Computed values

| Crystal | Space group | Case | Method | Remark | Result |
|---|---|---|---|---|---|
| HgSnS | P3m1 | (11-20) surface, 9.9 Å film | HSE12 | - | calculated direct band gap 1.825 eV |
| Au8Cu4Bi | C2/m | neutral Au vacancy (site 1 of 4), 26-atom cell, from the pure elements | hybrid DFT (HSE06) | doubtful: it includes the strain energy of another functional's geometry | ΔE$_f$ 0.63 eV |
| As1 Co1 Ni1 (010) | Pnma, No. 62 | d$_{slab}$ = 7.0 Å | DFT (r2SCAN) | - | surface energy 1.72 J/m^2 |
| Ba1 Cu1 Ir4 Sb3 Sr1 | I2$_1$2$_1$2$_1$, No. 24 | - | PET-OMat-S (machine-learned potential) | - | bulk modulus 108 GPa |
| AuAg4In | Cmmm | (100) surface, 8.2 Å film | DFT (PBEsol) | - | electron work function 4.49 eV |
| Ca1 Ge2 Pt1 Zn1 (100) | I-4m2, No. 119 | d$_{slab}$ = 4.2 Å | DFT (r2SCAN) | - | ⟨d$_{NN}$⟩ 2.550 Å; distance between the top and bottom atomic planes of the slab 3.537 Å; minimum nearest-neighbour distance 2.450 Å |
| BaMnIrAs2 | I-4m2 | neutral Mn vacancy, 25-atom cell | DFT (PBEsol) | not the ground state | density of states within about 0.4 eV of the Fermi energy 0.590 states/eV per atom; spin polarisation near the Fermi level -4.47 %; total spin moment m$_s$ of the cell 8.637 μB; largest atomic spin magnetic moment 2.377 μB |
| Ba1 O8 Ru2 | P-1, No. 2 | - | DFT (r2SCAN) | - | density of states within about 0.4 eV of the Fermi energy 0.452 states/eV per atom; spin polarisation near the Fermi level 87.33 %; largest atomic spin magnetic moment 0.455 μB |
| Al2 Ga1 N3 (100) | I-4m2, No. 119 | d$_{slab}$ = 6.3 Å | r2SCAN+D3(BJ) | - | surface energy 2.58 J/m^2 |
| Cu2SiS2Se | Imm2 | (010) surface, 22.0 Å film | DFT (PBEsol) | - | surface energy 0.37 J/m^2 |
| Al8 Cu3 Ru1 | Pm-3m, No. 221 | Fe substituting for Al (Fe$_\text{Al}$), 1 out of 32 | hybrid DFT (HSE06) | - | substitution energy E$_{sub}$ 1.37 eV |
| Ni3 Pd1 Pt1 | C2/m, No. 12 | neutral Pd antisite on the Ni site (Pd$_\text{Ni}$) (next to 10 Ni and 2 Pt), cell size N$_{atoms}$ = 30 | DFT-LDA | - | density of states within about 0.4 eV of the Fermi energy 1.593 states/eV per atom; spin polarisation near the Fermi level -47.30 %; total spin moment m$_s$ of the cell 14.74 μB; largest atomic spin magnetic moment 0.731 μB |
| CaMnFeGe2 | I-4m2 | (100) surface, 5.8 Å film | DFT (PBEsol) | - | ⟨d$_{NN}$⟩ 2.472 Å; distance between the top and bottom atomic planes of the slab 4.204 Å; minimum nearest-neighbour distance 2.291 Å |
| Ca2RuSi2 | C2/m | Ga substituting for Si (3-fold site), 1 in 12 | WC | doubtful: it includes the strain energy of another functional's geometry | substitution energy E$_{sub}$ 0.69 eV |
| cobalt distannide | I4/mcm, No. 140 | Ti substituting for Sn (Ti$_\text{Sn}$), 1 out of 16 | optB86b-vdW | doubtful: it includes the strain energy of another functional's geometry | substitution energy E$_{sub}$ -0.48 eV |
| C3 Si2 Zr1 | Pmm2, No. 25 | neutral missing C atom (V$_\text{C}$) (site 4 of 4), pure-element reservoirs, 48-atom supercell | DFT (r2SCAN) | - | ΔE$_f$ 3.55 eV |